formula, symmetry, case, method, remark, surface energy per unit area [J m⁻²]
GaAl3As2Sb2, P3m1, "(11-20) surface, 10.4 Å film", LAK, doubtful: it includes the strain energy of another functional's geometry, 0.56
rhombohedral V₂RhC(112̄0) surface, R3m, film 7.1 angstroms in thickness, PBEsol, -, 3.18
Ta4Mo, I4/mmm, "(101) surface, 9.5 Å film", r2SCAN, -, 3.02
BaMgBiH, P3m1, "(11-20) surface, 4.8 Å film", HSE06, -, 0.59
orthorhombic Mg₄La₂IrRh(010) surface, Amm2, film 4.1 angstroms in thickness, PET-OMAD-S (machine-learned potential), -, 0.78
trigonal Sc₃Ru₂Ir(101̄0) surface, P3̄m1, film 7.8 angstroms in thickness, PET-OMat-S (machine-learned potential), -, 2.04
orthorhombic CaIrInGa₂Al(001) surface, Pmma, film 7.1 angstroms in thickness, optB88-vdW, doubtful: it includes the strain energy of another functional's geometry, 1.08
hexagonal Sr₆ZnBi₂(101̄0) surface, P6̄2m, film 22.9 angstroms in thickness, PBEsol, -, 0.46
tetragonal Co₃PdNi₂(101) surface, P4/mmm, film 4.9 angstroms in thickness, r2SCAN, doubtful: it includes the strain energy of another functional's geometry, 2.20
orthorhombic Ca₃Zn(100) surface, Pnma, film 3.9 angstroms in thickness, PBEsol, -, 0.60
rhombohedral GaAlAsSb(112̄0) surface, R3m, film 4.2 angstroms in thickness, PBEsol, -, 0.51
tetragonal BaPt₄In₆(001) surface, I4̄2m, film 10.0 angstroms in thickness, optB88-vdW, doubtful: it includes the strain energy of another functional's geometry, 1.08
α-tungsten monoboride(100) surface, -, film 7.8 angstroms in thickness, PET-MAD-S 1.6 (machine-learned potential), -, 3.74
anticotunnite lithium sulfide(010) surface, -, film 7.5 angstroms in thickness, HSE06, -, 0.53
orthorhombic silver aluminate(100) surface, Pna2₁, film 5.3 angstroms in thickness, HSE06, -, 0.61
tetragonal Sc₃Ru₂Co(101) surface, P4/mmm, film 11.9 angstroms in thickness, vdW-DF3-opt1, doubtful: it includes the strain energy of another functional's geometry, 2.37